r²SCAN predicts that a neutral Se vacancy in BiScSe in P4/nmm (Se-rich) has a ΔE_f of 4.54 eV. r²SCAN gives a neutral selenium vacancy defect in kesterite CZTSe in I-4 (Se-rich conditions) a ΔE_f of 1.99 eV. r2SCAN+rVV10 gives a neutral cadmium vacancy defect in Cd2Zn3S5 in R3m (Cd-rich conditions) a ΔE_f of 3.60 eV. r2SCAN+rVV10 predicts that a neutral selenium vacancy defect in barium triselenide in P-421m (Se-rich conditions) has a ΔE_f of 0.95 eV. r²SCAN gives a neutral bismuth vacancy defect in SrCaYBiO6 in P-1 (Bi-rich conditions) a ΔE_f of 9.27 eV. r²SCAN gives a neutral O vacancy in Sr3Sn2O7 in Cmcm (O-rich) a ΔE_f of 4.63 eV. r²SCAN predicts that a neutral Sn vacancy in SrPtSn in Pnma (Sn-rich) has a ΔE_f of 1.77 eV. r2SCAN+rVV10 gives a neutral tellurium vacancy defect in chalcopyrite silver gallium telluride (Te-rich conditions) a ΔE_f of 2.42 eV. r2SCAN+rVV10 predicts that a neutral tellurium vacancy defect in InSbTe4 in C2/m (Te-rich conditions) has a ΔE_f of 0.41 eV. r2SCAN+rVV10 predicts that a neutral S vacancy in Cu2ZnSiTe3S in Cm (S-rich) has a ΔE_f of 2.99 eV. r²SCAN predicts that a neutral W vacancy in KNdW2O8 in C2/m (W-rich) has a ΔE_f of 13.28 eV. r2SCAN+rVV10 predicts that a neutral oxygen vacancy defect in thallium pyrovanadate in P-3m1 (O-rich conditions) has a ΔE_f of 4.76 eV.